{"formula": "Hf2MoRu", "sg": "P4/mmm, #123", "xc": "DFT-PBEsol", "bulk modulus [GPa]": 194}